Simulation summary

(100)-oriented LaPt2ZnSi surface (P4/nmm), film 8.4 angstroms in thickness
functional: HSE
remark: doubtful: it includes the strain energy of another functional's geometry
surface energy: 1.1 J/m2

Hf4Nb2Al3C3 (C2/c), In substitutional on Al (InAl) (site 2 of 2), 1/6 substitution
functional: vdW-DF-cx
density of states within about 0.4 eV of the Fermi level: 0.350 states/eV per atom